First-principles data

With r²SCAN+rVV10, we obtain for C$_{10}$H$_8$N$_4$O$_2$ [P2$_1$/c] a C 2p orbital occupancy per atom of 2.5, a DOS-weighted average of E − E$_{VBM}$ over occupied C 2p states of -5.13 eV, a H 1s orbital occupancy per atom of 0.7, a DOS-weighted average of E − E$_{VBM}$ over occupied H 1s states of -5.39 eV, an O 2p orbital occupancy per atom of 4.1 and a DOS-weighted average of E − E$_{VBM}$ over occupied O 2p states of -4.74 eV.

Calculations on Na$_2$GeIr$_2$S$_6$ [C2/m] with DFT (r2SCAN) yield a Ge 4s orbital occupancy per atom of 1.4, a DOS-weighted average of E − E$_{VBM}$ over occupied Ge 4s states of -8.37 eV, a Ge 4p orbital occupancy per atom of 2.1, an Ir 5d orbital occupancy per atom of 7.5, a DOS-weighted average of E − E$_{VBM}$ over occupied Ir 5d states of -2.34 eV and a S 3p orbital occupancy per atom of 4.6.

With DFT (r2SCAN), we obtain for RbC$_2$N$_3$ [P2$_1$/c] a Rb 4p orbital occupancy per atom of 6.0, a DOS-weighted average of E − E$_{VBM}$ over occupied Rb 4p states of -9.31 eV, a C 2p orbital occupancy per atom of 2.0, a DOS-weighted average of E − E$_{VBM}$ over occupied C 2p states of -5.13 eV, a N 2p orbital occupancy per atom of 3.8 and a DOS-weighted average of E − E$_{VBM}$ over occupied N 2p states of -3.01 eV.

With DFT (r2SCAN), we obtain for YbPd$_2$Si [Pnma] a Si 3p orbital occupancy per atom of 2.9 and a centre of gravity of the occupied Si 3p states with respect to the Fermi energy of -3.49 eV.

With DFT (r2SCAN), we obtain for Sc$_2$MgCrC [P4/mmm] a Sc 3d orbital occupancy per atom of 1.9, a centre of gravity of the occupied Sc 3d states with respect to the Fermi energy of -1.76 eV, a Cr 3d orbital occupancy per atom of 5.0, a centre of gravity of the occupied Cr 3d states with respect to the Fermi energy of -2.34 eV, a C 2p orbital occupancy per atom of 3.5 and a centre of gravity of the occupied C 2p states with respect to the Fermi energy of -3.43 eV.

With r²SCAN+U, we obtain for LaNiPuO6 [P-31c] a Pu 6d orbital occupancy per atom of 1.6, a DOS-weighted average of E − E$_{VBM}$ over occupied Pu 6d states of -3.87 eV, a Pu 5f orbital occupancy per atom of 4.7, a DOS-weighted average of E − E$_{VBM}$ over occupied Pu 5f states of -2.18 eV, an O 2p orbital occupancy per atom of 4.6 and a DOS-weighted average of E − E$_{VBM}$ over occupied O 2p states of -2.47 eV.

With DFT (r2SCAN), we obtain for La$_4$CoCu$_3$ [Pmm2] a La 5d orbital occupancy per atom of 2.4, a centre of gravity of the occupied La 5d states with respect to the Fermi energy of -1.71 eV, a La 4f orbital occupancy per atom of 0.2, a centre of gravity of the occupied La 4f states with respect to the Fermi energy of -1.46 eV, a Co 3d orbital occupancy per atom of 7.8 and a centre of gravity of the occupied Co 3d states with respect to the Fermi energy of -1.80 eV.

With DFT (r2SCAN), we obtain for Ba$_3$Mg$_7$Al$_2$ [R$\bar{3}$m] a Ba 5p orbital occupancy per atom of 6.0, a centre of gravity of the occupied Ba 5p states with respect to the Fermi energy of -13.95 eV, an Al 3p orbital occupancy per atom of 3.2 and a centre of gravity of the occupied Al 3p states with respect to the Fermi energy of -1.89 eV.

Calculations on Ni$_2$Al$_5$ [C2/c] with DFT (r2SCAN) yield a Ni 3d orbital occupancy per atom of 8.9, a centre of gravity of the occupied Ni 3d states with respect to the Fermi energy of -2.89 eV, an Al 3p orbital occupancy per atom of 2.2 and a centre of gravity of the occupied Al 3p states with respect to the Fermi energy of -4.37 eV.

Calculations on La2Pd4Al3Sn [P-4m2] with DFT (r2SCAN) yield an Al 3p orbital occupancy per atom of 2.0, a centre of gravity of the occupied Al 3p states with respect to the Fermi energy of -2.65 eV, a Sn 5s orbital occupancy per atom of 1.3, a centre of gravity of the occupied Sn 5s states with respect to the Fermi energy of -7.83 eV, a Sn 5p orbital occupancy per atom of 2.7 and a centre of gravity of the occupied Sn 5p states with respect to the Fermi energy of -3.03 eV.

With DFT (r2SCAN), we obtain for MgTiNiZn [F$\bar{4}$3m] a Ti 3d orbital occupancy per atom of 3.3, a centre of gravity of the occupied Ti 3d states with respect to the Fermi energy of -1.56 eV, a Ni 3d orbital occupancy per atom of 8.9, a centre of gravity of the occupied Ni 3d states with respect to the Fermi energy of -1.90 eV, a Zn 3d orbital occupancy per atom of 9.9 and a centre of gravity of the occupied Zn 3d states with respect to the Fermi energy of -7.47 eV.

Calculations on K2ScCrSe4 [P2/m] with r²SCAN+rVV10 yield a K 3p orbital occupancy per atom of 6.0, a DOS-weighted average of E − E$_{VBM}$ over occupied K 3p states of -13.88 eV, a Sc 3d orbital occupancy per atom of 1.6, a Cr 3d orbital occupancy per atom of 4.7, a DOS-weighted average of E − E$_{VBM}$ over occupied Cr 3d states of -1.99 eV and a Se 4p orbital occupancy per atom of 4.9.

Calculations on ZrTi$_5$Sn$_3$ [P6$_3$/mcm] with DFT (r2SCAN) yield a Zr 4d orbital occupancy per atom of 3.3, a centre of gravity of the occupied Zr 4d states with respect to the Fermi energy of -1.77 eV, a Ti 3d orbital occupancy per atom of 3.0, a centre of gravity of the occupied Ti 3d states with respect to the Fermi energy of -1.40 eV, a Sn 5s orbital occupancy per atom of 1.3 and a centre of gravity of the occupied Sn 5s states with respect to the Fermi energy of -8.28 eV.

Calculations on Ti5AlPb2 [I4/mcm] with DFT (r2SCAN) yield a Pb 6p orbital occupancy per atom of 3.2 and a centre of gravity of the occupied Pb 6p states with respect to the Fermi energy of -2.86 eV.

Calculations on Pu$_2$Ir$_5$B$_4$ [Fmmm] with DFT (r2SCAN) yield a B 2p orbital occupancy per atom of 2.4 and a centre of gravity of the occupied B 2p states with respect to the Fermi energy of -5.01 eV.

Calculations on La$_3$Ga$_3$Si [Imm2] with DFT (r2SCAN) yield a La 5d orbital occupancy per atom of 2.1, a centre of gravity of the occupied La 5d states with respect to the Fermi energy of -1.57 eV, a La 4f orbital occupancy per atom of 0.1, a centre of gravity of the occupied La 4f states with respect to the Fermi energy of -1.29 eV, a Ga 4s orbital occupancy per atom of 1.1 and a centre of gravity of the occupied Ga 4s states with respect to the Fermi energy of -6.22 eV.